First-principles data

compound, case, theory, remark, "square root of the second central moment of the full EPR spectrum due to In, Ga and H hyperfine interactions [mT]", "standard deviation σ of the entire In, Ga and H hyperfine pattern in ESR after removing the nucleus with the largest contribution [mT]", effective fraction of the ~170-atom cell over which the spin is delocalised (participation ratio)
a-InGaZnO4 at a low density of 5.53 g/cm³, "O vacancy (charge +1; the missing O was bonded to 3 In; nearest metals In at 1.9 Å, In at 2.0 Å, In at 2.6 Å, Ga at 2.9 Å and In at 3.1 Å)", r²SCAN, not checked against measurements; a learned potential made the glass; this form is never the stable one in HSE06, 280.7, 145.8, 0.055